Calculated properties

DFT (r2SCAN) predicts that ZrCoPtIn in F-43m has a states at the Fermi level of 0.27 per eV per atom.